First-principles data

r²SCAN gives Ba2CdSeO6 (Fm-3m) a calculated band gap E$_g$ of 0.50 eV.
mBEEF gives TiTa$_3$Co$_7$Cu (P3m1) (remark: doubtful: it includes the strain energy of another functional's geometry) an E$_f$ of -0.14 eV per atom.
GGA-PBEsol predicts that Re$_4$Fe$_2$PtCo$_3$ (P4mm) (remark: doubtful) has a total magnetic moment per atom of 0.20 μB/atom.
GGA-PBEsol predicts that Mn$_4$C$_3$O (Cmmm) has a bulk modulus B of 263 GPa.
TASK predicts that MgMnCl$_6$ (P312) has an electron effective mass m* of 1.49 m_0.
LAK predicts that TiNbAl6 (Cmme) (at 8 GPa) (remark: doubtful) has a RI at 589 nm of 4.654.
r²SCAN predicts that V5Mo3 (P4/mmm) (+2.4% uniaxial strain along [001], other dimensions held) has a calculated band gap E$_g$ of 0.00 eV.
r²SCAN predicts that VPtAl (P6$_3$/mmc) (spins alternating (10-10) planes) (remark: doubtful) has a largest atomic spin magnetic moment of 2.051 μB.